According to G0W0 from r2SCAN, AgBe₆Au₁₁O₂₄ (space group C2/m, no. 12) has a calculated G0W0 band gap of 2.53 eV. According to r2SCAN+rVV10, Mg₂NiN₂ (space group R3̄m, no. 166) (remark: the magnetic order is undecided) has a magnetic moment of 0.0 μ_B/atom. According to r2SCAN meta-GGA, Co5Pt7 (space group Cm) has a shear modulus G of 86 GPa and a Young's modulus E of 229 GPa. At the HSE06 hybrid DFT level, Sr₇Pb₂V₂N₆ (space group C2/m, no. 12) shows a calculated bandgap energy of 0.0 eV. According to the study of doping limits (r2SCAN+rVV10, against HSE06's band edges), Tl₄SrTe₃ (space group I4/mcm, no. 140) has an n-type dopability limit below the conduction-band minimum (CBM) of 0.32 eV. At the an optimally tuned hybrid (PBE-based, with a spin-orbit correction) level, YScN₂ (space group R3̄m, no. 166) shows a calculated Eg^dir − Eg (optimally tuned hybrid) of 0.70 eV. At the r2SCAN+D4 level, 1T-ZrTe₂ (space group P3̄m1, no. 164) shows a B0 of 24 GPa. At the r2SCAN meta-GGA level, the (101̄) Co₄SiP₃ surface (space group Pm, no. 6) shows a r2SCAN-calculated energy of nondissociative adsorption of H₂ of -0.43 eV. At the r2SCAN meta-GGA level, HfTiF6 (space group Fm-3m) shows a maximum local magnetic moment of 1.37 μ_B, a μ0M of 0.00 T and a FM stabilisation energy against the most favourable competing order of -3 meV per magnetic atom. At the HSE06 hybrid DFT level, La₂CoVO₆ (space group P2₁/c, no. 14) shows a calculated minimum direct energy gap of 2.31 eV. At the r2SCAN meta-GGA level, the (011̄2) surface plane of geikielite (MgTiO₃) shows a surface energy of 1.3 J/m^2. At the HSE06, as a correction to r2SCAN level, the (010) surface of monazite-type LaAsO4 (space group P21/c) shows an ionization energy (HSE06) of 8.39 eV and an EA (HSE06) of 2.04 eV. According to a learned potential, on slabs that it relaxed and DFT didn't, Mn8Si3Sb3 (space group Fmm2) has a mean surface energy γ of the equilibrium morphology (slabs relaxed by ML force field, not by DFT) of 1.20 J/m^2, a Wulff area fraction of the main facet family from slabs relaxed with a machine-learning potential but not with DFT of 18 %, a flatness of the equilibrium crystal shape from slabs relaxed with a machine-learning potential rather than DFT of 1.12, an elongation of the Wulff construction from slabs optimized with a machine learning interatomic potential but not with DFT of 1.01 and a Wulff particle sphericity Ψ (surface slabs relaxed by a machine-learning force field, not DFT) of 0.96. According to r2SCAN meta-GGA, ScRh₃Ga₂ (space group P3̄m1, no. 164) has a crystal density of 9.50 g/cm³, an E_hull (compound itself excluded from the hull) of 3 meV/atom, an E_coh of 5.28 eV/atom and an electronic DOS g(EF) of 0.24 per eV per atom. At the r2SCAN meta-GGA level, the (112̄0) TbNiIn surface (space group P6̄2m, no. 189) (non-spin-polarized) shows a surface energy of 1.4 J/m^2. According to r2SCAN+U, SrMnO₄ (space group P2₁/c, no. 14) has a crystal density of 4.02 g/cm³ and an E_hull (compound itself excluded from the hull) of 110 meV/atom. According to r2SCAN meta-GGA, KNi₉Ge₄ (space group I4/mcm, no. 140) has a magnetic moment of 0.0 μ_B/atom. At the r2SCAN meta-GGA level, Ag₁₆FeAl₇B₈O₃₂ (space group I4̄, no. 82) shows an atomic volume of 11 Å^3/atom. According to HSE06 hybrid DFT, LaAgTe₂ (space group P2₁/c, no. 14) has a calculated bandgap energy of 1.3 eV. At the r2SCAN+rVV10 level, SrIn₂P₂ (space group P6₃/mmc, no. 194) shows an enthalpy of formation of -0.8 eV/atom. According to r2SCAN+rVV10, In₂Se₇ (space group P2₁2₁2₁, no. 19) has a calculated difference between the minimum direct gap and the fundamental band gap of the freestanding monolayer of 0.06 eV, a monolayer ionization potential of 5.24 eV, a vacuum level offset ΔE_vac between the two sides of an isolated layer of 0.00 eV, a calculated band gap shift of the free-standing single layer relative to the bulk of 0.05 eV and a net sheet magnetisation of a free-standing layer of 0 μB per nm². At the DFT (PBEsol) level, the (10-11) surface of Ni2Ge (space group P-62m) (no spin) shows a surface energy of 1.6 J/m^2. At the r2SCAN+rVV10 level, the (111) surface of Yb3SiO (space group Pnma) shows a surface energy of 1.3 J/m^2. According to r2SCAN meta-GGA, CsNb₆W₃Si₁₈N₃₆ (space group P6̄m2, no. 187) has a crystal density of 4.28 g/cm³, an E_hull (compound itself excluded from the hull) of 56 meV/atom, an E_coh of 6.15 eV/atom and an electronic DOS g(EF) of 0.11 per eV per atom. According to r2SCAN meta-GGA, Cs3Hf6Zr4C5O10 (space group Cmcm) has a shear modulus G of 42 GPa and a Young's modulus E of 112 GPa. At the the study of adsorption in HSE06 (starting from r2SCAN's structures) level, the (211̄) Y₂AlVO₆ surface (space group P2₁/c, no. 14) (slab: large) shows a H adsorption energy (HSE06) of -0.19 eV. At the r2SCAN+rVV10 level, GeSeS (space group P2₁/c, no. 14) shows a shear modulus G of 10 GPa and a Young's modulus E of 24 GPa. According to HSE06 hybrid DFT, BeAu₂O₄ (space group Fddd, no. 70) has a calculated bandgap energy of 2.2 eV. At the r2SCAN meta-GGA level, SnB2O4 (space group Ama2) shows a crystal density of 5.01 g/cm³, an E_hull (compound itself excluded from the hull) of 134 meV/atom and an E_coh of 5.96 eV/atom. At the G0W0 from r2SCAN (with r2SCAN's spin-orbit coupling added) level, Bi₃SbSe₆ (space group P2₁/m, no. 11) shows a calculated lowest direct G₀W₀ quasiparticle gap including SOC of 1.07 eV and a calculated difference between the direct and fundamental band gaps (G0W0+SOC) of 0.05 eV. According to r2SCAN meta-GGA, GaAl₃O₆ (space group R3, no. 146) has a crystal density of 4.67 g/cm³, an E_hull (compound itself excluded from the hull) of 10 meV/atom and an E_coh of 6.05 eV/atom. At the r2SCAN meta-GGA level, GdSn₂TaV₈O₂₈ (space group P2₁/c, no. 14) shows an enthalpy of formation of -2.6 eV/atom.